trigonal In₂AlP₂Sb in P3̄m1, #164, neutral Al-site vacancy, 24-atom supercell, referenced to the pure elements / r2SCAN / defect formation enthalpy ΔHf 1.92 eV